Computed values

Task: estimate the transition-state theory on HSE06-D3(BJ)//r2SCAN+rVV10 result for the reaction Mo(MeCp)(CO)2(NO) → Mo(MeCp)(CO)(NO)* + CO (Mo(MeCp)(CO)2(NO) = dicarbonyl(methylcyclopentadienyl)(nitrosyl)molybdenum) at a full inhibitor layer of acetic acid (bound by AcOH + OH* → C2H3O2* + H2O; 3.4 per nm²), less one molecule per cell, on amorphous SiO2 with 4.1 OH per nm² (1.45 nm² cell, gas at 10 Pa) (remark: not checked against measurements; an unconfirmed saddle; one patch of a glass that a learned potential made; the slab has a lower form; with estimated vibrations).
Answer: log10 of the net rate per site in s⁻¹, ignoring competing reactions (150 °C) -15.4, log10 of the net rate per site in s⁻¹, ignoring competing reactions (250 °C) -12.9 and log10 of the net rate per site in s⁻¹, ignoring competing reactions (350 °C) -11.1

Q: What does rev-vdW-DF2//r2SCAN+rVV10 give for the reaction SiH3(NSi2H6) → SiH3(NSi2H6)* (between the inhibitors) at a full inhibitor layer of aniline (bound by aniline → C6H6N* + ½ H2; 2.7 per nm²) on bare tungsten(110) (1.48 nm² cell) (remark: not checked against measurements; the inhibitors move aside, over an unknown barrier)?
A: The reaction energy (from the separated reactants to the adsorbed products) is -1.93 eV.

Q: What does transition-state theory on r2SCAN+rVV10 give for the reaction O-[C3H9Si]* + Hf(NO3)4 → O-Hf(NO3)3* + [C3H9Si]NO3 at a full inhibitor layer of (dimethylamino)trimethylsilane (bound by SiMe3(NMe2) + H* → SiC3H9* + C2H7N; 2.5 per nm²), less one molecule per cell, on amorphous HfO₂ surface bearing 6.7 OH groups per nm² (1.19 nm² cell, gas at 10 Pa) (remark: not checked against measurements; one patch of a glass that a learned potential made; with estimated vibrations)?
A: The log10 of the prefactor of the reaction from the adsorbed state in s⁻¹ (250 °C) is 13.1 and the log10 of the rate constant of the reaction from the adsorbed state in s⁻¹ (250 °C) is -6.8.

Task: estimate the transition-state theory on optB88-vdW//r2SCAN+rVV10 result for the reaction Ru(EtCp)2 → C14H17Ru* + H* (by C-H scission, and then H2O leaves to the gas; Ru(EtCp)2 = bis(ethylcyclopentadienyl)ruthenium) at a full inhibitor layer of 3-hexyne (bound by hexyne + H* → C6H11*; 2.8 per nm²) on wurtzite CoO(0001) with 5.7 bridging OH per nm² (a model of cobalt's native oxide) (1.40 nm² cell, gas at 10 Pa) (remark: not checked against measurements; from a constrained structure, not a true saddle; the highest top is that of the by-product's leaving; the true top may be higher; this method nearly closes the oxide's gap; with estimated vibrations).
Answer: Arrhenius activation energy of the reaction from the adsorbed state (250 °C) 2.60 eV, log10 of the rate constant of the reaction from the adsorbed state in s⁻¹ (250 °C) -11.9 and log10 of the reaction probability per collision (250 °C) -22.9

Q: What does r2SCAN+rVV10 give for the reaction HfCp(NMe2)3 → C11H22HfN3* + H* (by C-H scission, on the surface's metal atoms; HfCp(NMe2)3 = (cyclopentadienyl)tris(dimethylamido)hafnium) on Ru(0001) + (2×2)-O_hcp at θ = 1/4 (1.01 nm² cell) (remark: not checked against measurements)?
A: The reaction energy (from the separated reactants to the adsorbed products, with the surface annealed) is -2.53 eV.

Task: estimate the transition-state theory on r2SCAN+rVV10 result for the reaction O-H* + Mo(C6H6)2 → O-Mo(C6H6)(C6H6·H)* on TiN(111) + 1 ML O (next-layer N sites) + 1/3 ML H (on O) (0.93 nm² cell, gas at 10 Pa) (remark: this method missed its lab check on sticking probabilities; a lower path may exist; the path was followed in a higher electronic state; with estimated vibrations).
Answer: log10 of the prefactor of the reaction from the adsorbed state in s⁻¹ (250 °C) 13.5 and log10 of the rate constant of the reaction from the adsorbed state in s⁻¹ (250 °C) -4.6

Q: What does transition-state theory on HSE06-D3(BJ)//r2SCAN+rVV10 give for the reaction Mo(CO)6 → Mo(CO)5* + CO at a full inhibitor layer of octylphosphonic acid (bound by OctPO3H2 + NH2* → PC8H18O3* + NH3; 4.3 per nm²) on a-Si₃N₄ slab terminated by NH₂ (4.3 nm⁻²) and NH (4.3 nm⁻²) (1.16 nm² cell, gas at 10 Pa) (remark: not checked against measurements; from a constrained structure, not a true saddle; its edge-sharing tetrahedra may be unusually reactive; one patch of a glass that a learned potential made; other bonds change too; the final products' energy is unknown; the slab has a lower form; with estimated vibrations)?
A: The log10 of the net rate per site in s⁻¹, ignoring competing reactions (150 °C) is -100.2, the log10 of the net rate per site in s⁻¹, ignoring competing reactions (250 °C) is -81.1 and the log10 of the net rate per site in s⁻¹, ignoring competing reactions (350 °C) is -68.1.

Task: estimate the transition-state theory on optB88-vdW//r2SCAN+rVV10 result for the reaction CoCp2 → C10H9Co* + H* (by C-H scission; CoCp2 = bis(cyclopentadienyl)cobalt) on bare molybdenum(110) (1.12 nm² cell, gas at 10 Pa) (remark: r2SCAN+rVV10 missed its lab check on sticking probabilities; crowded by its periodic images).
Answer: log10 of the reverse rate constant in s⁻¹ (250 °C) 4.2 and log10 of the reaction probability per collision (250 °C) 0.0

Q: What does r2SCAN+rVV10 give for dicarbonyl(cyclopentadienyl)(ethyl)ruthenium adsorbed on a full inhibitor layer of butanethiol (bound by BuSH → C4H9S* + ½ H2; 6.1 per nm²) on bare Cu(111) (1.48 nm² cell)?
A: The shortest distance from the molecule's H to an inhibitor's H is 2.36 Å, the height of the precursor's Ru above the undisturbed layer's top heavy atom is 3.8 Å and the net Bader charge of the adsorbed molecule is -0.01 e.

Q: What does optB88-vdW//r2SCAN+rVV10 give for MoO2Cl2 adsorbed on a full inhibitor layer of aniline (bound by aniline + OH* → C6H6N* + H2O; 4.9 per nm²), less one molecule per cell, on wurtzite ZnO(0001) surface hydroxylated with 5.6 OH/nm² at bridging sites (1.44 nm² cell) (remark: not checked against measurements; includes a rearrangement of the surface; the polar slab has an unscreened field)?
A: The molecular adsorption energy (negative if bound) is -0.58 eV.

Task: estimate the rev-vdW-DF2//r2SCAN+rVV10 result for the reaction [C6H5N]H* + Ru(EtCp)2 → [C6H5N]Ru(EtCp)* + EtCpH (Ru(EtCp)2 = bis(ethylcyclopentadienyl)ruthenium) at a full inhibitor layer of aniline (bound by aniline → C6H6N* + ½ H2; 3.0 per nm²), less one molecule per cell, on bare Rh(111) (0.99 nm² cell) (remark: not checked against measurements; an unconfirmed saddle; its electronic state is in doubt; r2SCAN+rVV10's magnetism here may be an artefact).
Answer: transition-state energy (relative to the separated reactants) 1.42 eV and activation barrier (from the adsorbed state) 2.36 eV

Q: What does transition-state theory on r2SCAN+rVV10 give for the reaction Ru(EtCp)2 → C14H17Ru* + H* (by C-H scission; Ru(EtCp)2 = bis(ethylcyclopentadienyl)ruthenium) at a full inhibitor layer of butanethiol (bound by BuSH → C4H9S* + H*; 2.5 per nm²) on bare TiC(100) (1.21 nm² cell, gas at 10 Pa) (remark: not checked against measurements; an unconfirmed saddle; with estimated vibrations)?
A: The Arrhenius activation energy of the reaction from the adsorbed state (250 °C) is 2.47 eV, the log10 of the prefactor of the reaction from the adsorbed state in s⁻¹ (250 °C) is 13.1, the log10 of the rate constant of the reaction from the adsorbed state in s⁻¹ (250 °C) is -10.7, the log10 of the reverse rate constant in s⁻¹ (250 °C) is 6.3 and the log10 of the forward rate per site in s⁻¹, ignoring the reverse reaction (250 °C) is -15.9.

Q: What does HSE06-D3(BJ)//r2SCAN+rVV10 give for the reaction Si-H* + Hf(NEtMe)4 → Si-NEtMe* + HfH(NEtMe)3 (Hf(NEtMe)4 = tetrakis(ethylmethylamido)hafnium) on Si(110), with one H on each top Si atom (1.25 nm² cell) (remark: r2SCAN+rVV10 missed its lab check on barriers; crowded by its periodic images; from a constrained structure, not a true saddle)?
A: The activation barrier (from the adsorbed state) is 1.38 eV.

Task: estimate the transition-state theory on optB88-vdW//r2SCAN+rVV10 result for MoO2Cl2 adsorbed on a full inhibitor layer of 3-hexyne (bound by hexyne + H* → C6H11*; 2.7 per nm²) on amorphous WO3 with 4.1 OH per nm² (a model of tungsten's native oxide) (1.46 nm² cell) (remark: not checked against measurements; one patch of a glass that a learned potential made; with estimated vibrations).
Answer: log10 of the rate constant of molecular desorption in s⁻¹ (250 °C) 11.4, log10 of the rate constant of molecular desorption in s⁻¹ (400 °C) 12.5 and log10 of the rate constant of molecular desorption in s⁻¹ (550 °C) 13.2

Task: estimate the transition-state theory on r2SCAN+rVV10 result for the reaction [C2H5O]* + Hf(NMe2)4 → NMe2* + [C2H5O]Hf(NMe2)3 (Hf(NMe2)4 = tetrakis(dimethylamido)hafnium) at a full inhibitor layer of ethanol (bound by EtOH → C2H5O* + H*; 5.1 per nm²), less one molecule per cell, on bare C54-TiSi2(001) (1.57 nm² cell, gas at 10 Pa) (remark: not checked against measurements; a lower path may exist; from a constrained structure, not a true saddle; the slab has a lower form; with estimated vibrations).
Answer: log10 of the prefactor of the reaction from the adsorbed state in s⁻¹ (250 °C) 8.1 and log10 of the rate constant of the reaction from the adsorbed state in s⁻¹ (250 °C) -8.5

Task: estimate the r2SCAN+rVV10 result for SiCl4 adsorbed on Ge(100)-2×1:H, with a single H on every dimer atom (1.28 nm² cell).
Answer: shortest distance from the molecule's Si to the surface's H 3.06 Å